Computed values

rMS-RPBEl run on Nb₅W₃ intermetallic in P4/mmm finished: volume = 17 Å³ per atom
r²SCAN run on HgAg₂SiSe₃Te in Cm, (001)-plane biaxial strain: +0.75% finished: energy relative to the unstrained cell = 0.399 meV/atom, mean in-plane stress, positive in tension = 0.312 GPa
HSE06 run on potassium barium magnesium phosphide K₂BaMgP₂ in P4̄m2 finished: formation energy = -0.6 eV per atom
GGA-PBEsol run on MgBiO3 in R-3 (remark: doubtful) finished: mean electronic relative permittivity = 7.475, long-wavelength refractive index (mean over directions) = 2.734